crystal	space group	theory	result
SrMg6Sn2	P4/mmm	r²SCAN	PDOS(EF) of strontium 4d orbitals per eV per atom of Sr 0.25; PDOS(EF) of tin 5s orbitals per eV per atom of Sn 0.048; PDOS(EF) of tin 5p orbitals per eV per atom of Sn 0.38
orthorhombic CaPdPtGa₅	Imm2, #44	r²SCAN	PDOS(EF) of calcium 3d orbitals per eV per atom of Ca 0.18; PDOS(EF) of palladium 4d orbitals per eV per atom of Pd 0.15; PDOS(EF) of platinum 5d orbitals per eV per atom of Pt 0.19; PDOS(EF) of gallium 4s orbitals per eV per atom of Ga 0.043; PDOS(EF) of gallium 4p orbitals per eV per atom of Ga 0.23
Sc3HfGa4	Pmma	r²SCAN	PDOS(EF) of scandium 3d orbitals per eV per atom of Sc 0.65; PDOS(EF) of hafnium 5d orbitals per eV per atom of Hf 0.88; PDOS(EF) of gallium 4s orbitals per eV per atom of Ga 0.046; PDOS(EF) of gallium 4p orbitals per eV per atom of Ga 0.18
tetragonal VCrMn₂	P4/mmm, #123	r²SCAN	PDOS(EF) of vanadium 3d orbitals per eV per atom of V 0.25; PDOS(EF) of chromium 3d orbitals per eV per atom of Cr 0.43; PDOS(EF) of manganese 3d orbitals per eV per atom of Mn 0.14
monoclinic Sc₂PdSi₃	Cm, #8	r²SCAN	PDOS(EF) of scandium 3d orbitals per eV per atom of Sc 0.62; PDOS(EF) of palladium 4d orbitals per eV per atom of Pd 0.15; PDOS(EF) of silicon 3p orbitals per eV per atom of Si 0.21
rhombohedral Rh₃InPbS₂	R-3m, #166	r²SCAN	PDOS(EF) of rhodium 4d orbitals per eV per atom of Rh 0.30; PDOS(EF) of indium 5s orbitals per eV per atom of In 0.048; PDOS(EF) of indium 5p orbitals per eV per atom of In 0.14; PDOS(EF) of lead 6s orbitals per eV per atom of Pb 0.15; PDOS(EF) of lead 6p orbitals per eV per atom of Pb 0.056; PDOS(EF) of sulfur 3p orbitals per eV per atom of S 0.12
monoclinic Pd₃InSb₂	P2₁/m, #11	r²SCAN	PDOS(EF) of palladium 4d orbitals per eV per atom of Pd 0.18; PDOS(EF) of indium 5s orbitals per eV per atom of In 0.076; PDOS(EF) of indium 5p orbitals per eV per atom of In 0.18; PDOS(EF) of antimony 5s orbitals per eV per atom of Sb 0.075; PDOS(EF) of antimony 5p orbitals per eV per atom of Sb 0.40
orthorhombic FeRu₆Ga₅	Cmmm, #65	r²SCAN	PDOS(EF) of iron 3d orbitals per eV per atom of Fe 0.42; PDOS(EF) of ruthenium 4d orbitals per eV per atom of Ru 1.36; PDOS(EF) of gallium 4s orbitals per eV per atom of Ga 0.012; PDOS(EF) of gallium 4p orbitals per eV per atom of Ga 0.12
Ca2Pt2Ga	Immm	r²SCAN	PDOS(EF) of calcium 3d orbitals per eV per atom of Ca 0.21; PDOS(EF) of platinum 5d orbitals per eV per atom of Pt 0.18; PDOS(EF) of gallium 4s orbitals per eV per atom of Ga 0.048; PDOS(EF) of gallium 4p orbitals per eV per atom of Ga 0.75
rhombohedral Nb₆InGa	R-3, #148	r²SCAN	PDOS(EF) of niobium 4d orbitals per eV per atom of Nb 1.39; PDOS(EF) of indium 5s orbitals per eV per atom of In 0.035; PDOS(EF) of indium 5p orbitals per eV per atom of In 0.35; PDOS(EF) of gallium 4s orbitals per eV per atom of Ga 0.047; PDOS(EF) of gallium 4p orbitals per eV per atom of Ga 0.45
Cs3Fe2Cl8	C2/m	r2SCAN+U+rVV10	PDOS(EF) of iron 3d orbitals per eV per atom of Fe 3.96; PDOS(EF) of chlorine 3p orbitals per eV per atom of Cl 0.22
tetragonal Hf₄RuZn₃	P4/mmm, #123	r²SCAN	PDOS(EF) of hafnium 5d orbitals per eV per atom of Hf 0.40; PDOS(EF) of ruthenium 4d orbitals per eV per atom of Ru 0.19; PDOS(EF) of zinc 3d orbitals per eV per atom of Zn 0.008
orthorhombic Pd₂Cu₅Al	Pbam, #55	r²SCAN	PDOS(EF) of palladium 4d orbitals per eV per atom of Pd 0.17; PDOS(EF) of copper 3d orbitals per eV per atom of Cu 0.077; PDOS(EF) of aluminum 3p orbitals per eV per atom of Al 0.37
monoclinic Pd₂CuGa₈	C2/m, #12	r²SCAN	PDOS(EF) of palladium 4d orbitals per eV per atom of Pd 0.14; PDOS(EF) of copper 3d orbitals per eV per atom of Cu 0.097; PDOS(EF) of gallium 4s orbitals per eV per atom of Ga 0.066; PDOS(EF) of gallium 4p orbitals per eV per atom of Ga 0.19
Sr2Ir4SnAs3	P-4m2	r²SCAN	PDOS(EF) of strontium 4d orbitals per eV per atom of Sr 0.25; PDOS(EF) of iridium 5d orbitals per eV per atom of Ir 0.39; PDOS(EF) of tin 5s orbitals per eV per atom of Sn 0.051; PDOS(EF) of tin 5p orbitals per eV per atom of Sn 0.31; PDOS(EF) of arsenic 4s orbitals per eV per atom of As 0.054; PDOS(EF) of arsenic 4p orbitals per eV per atom of As 0.20
orthorhombic La₃Ag₁₁	Immm, #71	r²SCAN	PDOS(EF) of lanthanum 5d orbitals per eV per atom of La 1.19; PDOS(EF) of lanthanum 4f orbitals per eV per atom of La 0.14; PDOS(EF) of silver 4d orbitals per eV per atom of Ag 0.041
tetragonal La₂YScO	P4/mmm, #123	r2SCAN+rVV10	PDOS(EF) of lanthanum 5d orbitals per eV per atom of La 0.80; PDOS(EF) of lanthanum 4f orbitals per eV per atom of La 0.11; PDOS(EF) of yttrium 4d orbitals per eV per atom of Y 0.51; PDOS(EF) of scandium 3d orbitals per eV per atom of Sc 1.26; PDOS(EF) of oxygen 2p orbitals per eV per atom of O 0.028
orthorhombic Ti₆SnSb	Amm2, #38	r²SCAN	PDOS(EF) of titanium 3d orbitals per eV per atom of Ti 0.66; PDOS(EF) of tin 5s orbitals per eV per atom of Sn 0.005; PDOS(EF) of tin 5p orbitals per eV per atom of Sn 0.091; PDOS(EF) of antimony 5s orbitals per eV per atom of Sb 0.005; PDOS(EF) of antimony 5p orbitals per eV per atom of Sb 0.060
Nb6RuIr5	C2/m	r²SCAN	PDOS(EF) of niobium 4d orbitals per eV per atom of Nb 0.94; PDOS(EF) of ruthenium 4d orbitals per eV per atom of Ru 0.76; PDOS(EF) of iridium 5d orbitals per eV per atom of Ir 0.44
tetragonal Ba₂RhPtN	P4/mmm, #123	r2SCAN+rVV10	PDOS(EF) of barium 5d orbitals per eV per atom of Ba 0.051; PDOS(EF) of rhodium 4d orbitals per eV per atom of Rh 0.11; PDOS(EF) of platinum 5d orbitals per eV per atom of Pt 0.038; PDOS(EF) of nitrogen 2p orbitals per eV per atom of N 0.064
monoclinic Y₅CuSe₄	C2/m, #12	r²SCAN	PDOS(EF) of yttrium 4d orbitals per eV per atom of Y 0.57; PDOS(EF) of copper 3d orbitals per eV per atom of Cu 0.070; PDOS(EF) of selenium 4p orbitals per eV per atom of Se 0.063
orthorhombic Ba₃Cu₁₁	Immm, #71	r²SCAN	PDOS(EF) of barium 5d orbitals per eV per atom of Ba 0.65; PDOS(EF) of copper 3d orbitals per eV per atom of Cu 0.087
orthorhombic SrAu₁₀Ge₂	Fmmm, #69	r²SCAN	PDOS(EF) of strontium 4d orbitals per eV per atom of Sr 0.24; PDOS(EF) of gold 5d orbitals per eV per atom of Au 0.090; PDOS(EF) of germanium 4s orbitals per eV per atom of Ge 0.16; PDOS(EF) of germanium 4p orbitals per eV per atom of Ge 0.40
rhombohedral SrAgZn₂	R3m, #160	r²SCAN	PDOS(EF) of strontium 4d orbitals per eV per atom of Sr 0.72; PDOS(EF) of silver 4d orbitals per eV per atom of Ag 0.044; PDOS(EF) of zinc 3d orbitals per eV per atom of Zn 0.007